## SrHfPt<sub>2</sub> (space group Cmmm, #65)
GGA-PBEsol results
near-Fermi-level density of states (DOS, window half-width ≈ 0.4 eV): 0.540 states/eV per atom

## BaSrAu4Ag2Zn4 (space group C2/m)
LDA results
near-Fermi-level density of states (DOS, window half-width ≈ 0.4 eV): 0.373 states/eV per atom

## Ni4In5Sn3 (space group P-43m)
HSE results
near-Fermi-level density of states (DOS, window half-width ≈ 0.4 eV): 0.268 states/eV per atom
maximum zone-centre phonon frequency ω<sub>max</sub> of the modelled cell: 196.7 1/cm

## CrWCu<sub>2</sub>Al<sub>2</sub> (space group P4mm, #99)
BEEF-vdW results
near-Fermi-level density of states (DOS, window half-width ≈ 0.4 eV): 0.462 states/eV per atom
energy relative to the composition-weighted average of CrCuAl and WCuAl in their P4/nmm forms: 0.170 meV atom⁻¹